Calculated properties

* Te (space group C2/m, no. 12), (100) slab, Te-terminated, with Te beneath: r²SCAN+rVV10 work function 4.59 eV; vs measured: Te (P3121): work function 4.7 eV (polycrystal, preferred literature value)
* MnCoGa (space group I4mm), (101) surface, ending in half a plane of Mn over Co: r2SCAN meta-GGA work function 3.93 eV
* Nb2P5 (space group Pnma, no. 62), (101) slab, terminated by half a layer of P, with P, Nb, half a layer of P and Nb beneath: r2SCAN meta-GGA work function 5.21 eV
* PRhTa (space group Pnma, no. 62), (001) slab, Ta-terminated, with P beneath: r2SCAN meta-GGA work function 4.36 eV
* C15 LaPt2 (space group Fd-3m, no. 227), (111) slab, terminated by half a layer of Pt, with La beneath: r2SCAN meta-GGA work function 3.14 eV
* LaRu3Si2 (space group P6/mmm, no. 191), (0001) slab, terminated by 3 Ru, with LaSi2 beneath: r2SCAN meta-GGA work function 4.10 eV
* Fe2GaNi (space group F-43m, no. 216), (100) slab, terminated by half a layer of FeGa, with FeNi beneath: r2SCAN meta-GGA work function 4.20 eV
* Ag2GdSi2 (space group I4/mmm, no. 139), (101) slab, terminated by half a layer of Gd, with Ag beneath: r2SCAN meta-GGA work function 2.79 eV
* cubic perovskite CrO3Sr, (100) slab, SrO-terminated, with CrO2 beneath: r2SCAN meta-GGA work function 2.70 eV
* Cu6MgO8 (space group Fm-3m, no. 225), (111) slab, terminated by 3 O, with Cu3Mg beneath: r2SCAN meta-GGA work function 6.31 eV
* B2GeMg2Rh5 (space group P4/mbm, no. 127), (100) slab, Mg-terminated, with Rh beneath: r2SCAN meta-GGA work function 4.20 eV
* Ga10La2Ni (space group I4/mmm, no. 139), (101) slab, Ga-terminated, with Ga, Ga, Ga, Ga, Ga and Ga beneath: r2SCAN meta-GGA work function 4.59 eV
* Mo3W (space group P4/mmm, no. 123), (100) slab, terminated by half a layer of Mo, with WMo beneath: r2SCAN meta-GGA work function 3.76 eV
* Cu2As (space group P4/nmm), (100) surface, ending in half a plane of Cu2As over Cu2As: r2SCAN meta-GGA work function 4.80 eV
* Mg3Pd2RuSn3 (space group P-62m, no. 189), (11-21) slab, Ru-terminated, with Sn beneath: r2SCAN meta-GGA work function 4.30 eV
* Pt4AlSi3 (space group Pm), (011) surface, ending in AlSi over 2 Pt: r2SCAN meta-GGA work function 4.34 eV
* O5SrTiV (space group C2/c, no. 15), (001) slab, O-terminated, with SrVO beneath: r2SCAN meta-GGA work function 2.82 eV
* L21 AgAuZn2, (111) slab, terminated by half a layer of Ag, with Zn beneath: r2SCAN meta-GGA work function 4.22 eV
* InPt2Sr2 (space group C2/c, no. 15), (110) slab, terminated by half a layer of Sr, with Pt beneath: r2SCAN meta-GGA work function 2.23 eV
* Ag2CaMg2Sn2 (space group R-3m, no. 166), (01-12) slab, terminated by half a layer of Ca, with Ag beneath: r2SCAN meta-GGA work function 3.31 eV
* B2CeCo3 (space group P6/mmm, no. 191), (10-10) slab, B-terminated, with 2 Co beneath: r2SCAN meta-GGA work function 5.18 eV
* SbSe3Te (space group P21/m, no. 11), (110) slab, Se-terminated, with 2 Se beneath: r²SCAN+rVV10 work function 4.85 eV
* TiCrC (space group P-62m), (11-20) surface, ending in 2 Cr over 3 C: r2SCAN meta-GGA work function 3.50 eV
* Y2Pd5Si2 (space group P4/mmm), (101) surface, ending in half a plane of YPd over Pd: r2SCAN meta-GGA work function 3.58 eV